Simulation summary

## FeSe (iron monoselenide) [P6_3/mmc, No. 194]
DFT-PBE results
net magnetization: 1.04 μB per atom

## Sc3In2AlN6 [P3m1]
revTPSS results
electron effective mass m*: 0.39 m0

## MnCdTe2 [R3m, No. 160]
DFT (LDA) results
remark: not the ground state
maximum atom-resolved spin moment: 4.733 Bohr magnetons

## WTeCrO9 [P3m1, No. 156], lattice fixed to that of WTeMoO9
LAK results
remark: doubtful: the gap is so narrow that the bands may be crossed or inverted
calculated energy band gap: 0.13 eV